Computed values

Calculations on a single adsorbed aluminum atom on (0001)-oriented titanium strained 3% in biaxial tension with DFT-PBEsol (remark: not checked against measurements; the program warned about an electronic state) yield a hopping diffusion barrier E$_{hop}$ along the lowest-barrier direction of 0.076 eV.
With RPBE, we obtain for a single W adatom on Cu(111) with 0.25 ML Co substituted into the top layer (remark: not checked against measurements; the adatom is metastable, as it's lower once it enters or rearranges the surface; the added element's arrangement is assumed) a hopping diffusion barrier E$_{hop}$ along the lowest-barrier direction of 1.075 eV and an adatom–surface atom exchange barrier, E$_{ex}$ of 0.784 eV.
With RPBE, we obtain for a lone Si ad-atom on Mo(211) (remark: the same calculation in r2SCAN+rVV10 missed its lab check on barriers) a hopping diffusion barrier E$_{hop}$ along the lowest-barrier direction of 0.537 eV, a ΔE$_{hop}$, second easiest direction of 1.742 eV and an adatom–surface atom exchange barrier, E$_{ex}$ of 1.559 eV.
With r2SCAN+rVV10, we obtain for S on 1L 1T-SnS$_2$ (one adsorbed atom) (remark: this method missed its lab check on barriers) a hopping diffusion barrier E$_{hop}$ along the lowest-barrier direction of 0.759 eV.
Calculations on a lone F ad-atom on Pd(100) with RPBE (remark: the same calculation in r2SCAN+rVV10 missed its lab check on barriers; the slab's magnetism may be an artefact) yield a hopping diffusion barrier E$_{hop}$ along the lowest-barrier direction of 0.109 eV.
Calculations on one Zn adatom on the H-saturated 4H-SiC(0001) surface, a single H on each topmost Si atom with HSE06//r2SCAN+rVV10 (remark: the same calculation in r2SCAN+rVV10 missed its lab check on barriers; a barrier under about 0.01 eV isn't resolved) yield a hopping diffusion barrier E$_{hop}$ along the lowest-barrier direction of 0.003 eV.
With r2SCAN+rVV10, we obtain for a single Ag adatom on Pt(111) under 3% of biaxial compression (remark: not checked against measurements; the program warned about an electronic state) a hopping diffusion barrier E$_{hop}$ along the lowest-barrier direction of 0.095 eV.
Calculations on a single Mg adatom on a MoTe$_2$ monolayer with r2SCAN+rVV10 (remark: this method missed its lab check on barriers) yield a hopping diffusion barrier E$_{hop}$ along the lowest-barrier direction of 0.075 eV.